DFT results

CaSb2HfO6 in R3 by DFT-r2SCAN (remark: doubtful) => E_f -2.4 eV per atom